PET-OMAD-S (machine-learned potential) gives the (110) surface of TiPdAu (space group I4mm) (9.4 Å film) a surface energy of 1.57 J/m².
r²SCAN gives the (100) face of CaCs2Cl2I2 (space group I4/mmm, #139) (t_film = 5.4 Å) a surface energy of 0.19 J/m².
GGA-PBEsol predicts that the (001) face of Ni4ScAs2 (space group P42/mnm, #136) (t_film = 3.7 Å) has a surface energy of 1.71 J/m².
LDA gives the (311) face of L12 Pd3Ti (t_film = 5.8 Å) (remark: doubtful: it includes the strain energy of another functional's geometry) a surface energy of 2.50 J/m².
BEEF-vdW predicts that the (11-20) face of AlIn4N3P2 (space group R3m, #160) (t_film = 7.3 Å) (remark: doubtful: it includes the strain energy of another functional's geometry) has a surface energy of 0.36 J/m².
GGA-PBEsol gives the (100) face of Ag2Ca3 (space group P4/mbm, #127) (t_film = 4.0 Å) a surface energy of 0.75 J/m².
HSEsol predicts that the (001) face of Ga3La (space group C2/m, #12) (t_film = 13.9 Å) (remark: doubtful: it includes the strain energy of another functional's geometry) has a surface energy of 1.15 J/m².
PET-OMAD-S (machine-learned potential) gives the (0001) face of Te (tellurium) (space group P3121, #152) (t_film = 7.9 Å) (remark: doubtful) a surface energy of 0.56 J/m².